{"formula": "NpAl2", "sg": "Fd-3m", "experiment": "ordered moment = 1.6 μB (MgCu2 type, for Np)", "xc": "r²SCAN", "largest local spin moment inside an integration sphere [μ_B]": 3.84}
{"formula": "orthorhombic CePt3Al5", "sg": "Pnma", "xc": "r²SCAN", "largest local spin moment inside an integration sphere [μ_B]": 0.92, "energy by which the best altermagnetic configuration is favored over the best non-altermagnetic one [meV per magnetic atom]": -3.9}
{"formula": "orthorhombic U2Co3Al9", "sg": "Cmcm", "xc": "r²SCAN", "largest local spin moment inside an integration sphere [μ_B]": 2.16, "energy by which the best altermagnetic configuration is favored over the best non-altermagnetic one [meV per magnetic atom]": -20}
{"formula": "tetragonal GdRh4B4", "sg": "P42/nmc", "xc": "r²SCAN", "largest local spin moment inside an integration sphere [μ_B]": 7.02}
{"formula": "tetragonal NaMoCl6", "sg": "P42/m", "xc": "r2SCAN+U+rVV10", "largest local spin moment inside an integration sphere [μ_B]": 0.77, "energy by which the best altermagnetic configuration is favored over the best non-altermagnetic one [meV per magnetic atom]": -3.8}
{"formula": "OsO(PO4)", "sg": "C2/c", "xc": "r²SCAN", "largest local spin moment inside an integration sphere [μ_B]": 0.99, "energy by which the best altermagnetic configuration is favored over the best non-altermagnetic one [meV per magnetic atom]": -32}
{"formula": "Cu2CoSiS4", "sg": "I-42m", "xc": "r²SCAN", "largest local spin moment inside an integration sphere [μ_B]": 2.28}
{"formula": "Zr2TiSe4", "sg": "C2/m", "xc": "r²SCAN", "largest local spin moment inside an integration sphere [μ_B]": 0.97}
{"formula": "Zr3Mn", "sg": "Cmcm", "xc": "r²SCAN", "largest local spin moment inside an integration sphere [μ_B]": 3.57}
{"formula": "Ag4Cu3F10", "sg": "Immm", "xc": "r2SCAN+U", "largest local spin moment inside an integration sphere [μ_B]": 0.80}
{"formula": "UNiAs2", "sg": "P4/nmm", "xc": "r²SCAN", "largest local spin moment inside an integration sphere [μ_B]": 2.18}
{"formula": "monoclinic InIrO4", "sg": "P2/c", "xc": "r²SCAN", "largest local spin moment inside an integration sphere [μ_B]": 0.70}
{"formula": "pyrite-type manganese disulphide", "experiment": "ordered moment = 5 μB (for Mn, 4.2 K)", "xc": "r²SCAN", "largest local spin moment inside an integration sphere [μ_B]": 4.28, "energy by which the best altermagnetic configuration is favored over the best non-altermagnetic one [meV per magnetic atom]": -4.3}
{"formula": "triclinic Y6CrSi2S14", "sg": "P1", "xc": "r²SCAN", "largest local spin moment inside an integration sphere [μ_B]": 3.29}
{"formula": "GdV2Al20", "sg": "Fd-3m", "xc": "r²SCAN", "largest local spin moment inside an integration sphere [μ_B]": 7.06}
{"formula": "orthorhombic Zr11Co4Al9", "sg": "Cmmm", "xc": "r²SCAN", "largest local spin moment inside an integration sphere [μ_B]": 0.97, "mean spin splitting ⟨ΔEs⟩ of the filled bands (topmost 1 eV) [eV]": 0.029, "average spin splitting in the lowest 1 eV of unoccupied states [eV]": 0.031, "maximum spin polarisation of the current [%]": 11}
{"formula": "trigonal K2OsF6", "sg": "P-3m1", "xc": "r²SCAN", "largest local spin moment inside an integration sphere [μ_B]": 1.04}
{"formula": "monoclinic HgV2Te4", "sg": "C2/m", "xc": "r2SCAN+rVV10", "largest local spin moment inside an integration sphere [μ_B]": 1.95}
{"formula": "CoCrSe2", "sg": "Pmm2", "xc": "r2SCAN+rVV10", "largest local spin moment inside an integration sphere [μ_B]": 2.93}
{"formula": "monoclinic CrS2IO8", "sg": "C2/m", "xc": "r2SCAN+U", "largest local spin moment inside an integration sphere [μ_B]": 2.42}
{"formula": "monoclinic Na3Ce2MnSe6", "sg": "C2/m", "xc": "r2SCAN+rVV10", "largest local spin moment inside an integration sphere [μ_B]": 4.48}
{"formula": "Sc6RuCu", "sg": "I4/mmm", "xc": "r²SCAN", "largest local spin moment inside an integration sphere [μ_B]": 0.67}
{"formula": "orthorhombic BaGdFe2O5", "sg": "Pmma", "xc": "r2SCAN+U", "largest local spin moment inside an integration sphere [μ_B]": 6.89, "energy by which the best altermagnetic configuration is favored over the best non-altermagnetic one [meV per magnetic atom]": -71}
{"formula": "trigonal Cs3TlCr2Br9", "sg": "P-3m1", "xc": "r2SCAN+U+rVV10", "largest local spin moment inside an integration sphere [μ_B]": 3.31}